Simulation summary

Crystal & Space group & System & Theory & Remark & Result \\
\hline
ZnBeSi$_{2}$N$_{4}$ & No. 82 & (110) surface & band alignment (HSE06, as a correction to r²SCAN+rVV10) & from the mean of two faces 0.9 eV apart & HSE06 minimum band offset relative to rutile TiO$_{2}$ -1.08 eV; HSE06 hole injection barrier from rutile TiO$_{2}$ -1.08 eV; CBO with respect to rutile TiO$_{2}$ (HSE06, lowest-energy surface) 2.50 eV \\
Zn$_{4}$TeSe$_{2}$S & No. 121 & (110) surface & band alignment (HSE06, as a correction to r²SCAN+rVV10) & - & HSE06 minimum band offset relative to rutile TiO$_{2}$ -2.20 eV; HSE06 hole injection barrier from rutile TiO$_{2}$ -2.20 eV; CBO with respect to rutile TiO$_{2}$ (HSE06, lowest-energy surface) 1.34 eV \\
MgHfO3 & R3c & (11-20) surface & band alignment (HSE06, as a correction to r²SCAN+rVV10) & about 0.4 eV less on a face of like energy & HSE06 minimum band offset relative to rutile TiO$_{2}$ 0.07 eV; HSE06 hole injection barrier from rutile TiO$_{2}$ 0.07 eV \\
BaZrTe3 & Pnma & (101) surface & band alignment (HSE06, as a correction to r²SCAN+rVV10) & - & HSE06 minimum band offset relative to rutile TiO$_{2}$ -3.59 eV; HSE06 hole injection barrier from rutile TiO$_{2}$ -3.59 eV; CBO with respect to rutile TiO$_{2}$ (HSE06, lowest-energy surface) 0.52 eV \\